When the (110) surface of chalcopyrite MgSnAs2 in I-42d (6.5 Å film) is calculated with r2SCAN, the E_vac − E_CBM is 4.6 eV. We ran PBEsol on the neutral aluminum vacancy (V_Al) in TiNbAlC (titanium niobium aluminum carbide) in P-3m1, trigonal (32-atom cell) and found that its density of states within about 0.4 eV of the Fermi energy is 0.471 states/eV per atom. We ran PBE+D3(BJ) on BeBrI in Ima2, orthorhombic and found that its static dielectric constant ε_0 is 4. When a neutral C vacancy (site 1 of 2) in graphite (C) in P63/mmc (36-atom cell, from the pure elements) is calculated with MACE-MPA-0 (machine-learned potential) (remark: doubtful: it includes the strain energy of another functional's geometry), the defect formation enthalpy ΔH_f is 7.1 eV.